r2SCAN+rVV10 predicts that the (001) surface of Sr4Pd3Zn in Pmm2 has a specific surface energy of 0.51 J m⁻². r²SCAN predicts that the orthorhombic TiIrSi(112) surface in No. 62 has an E_vac − EF of 4.61 eV.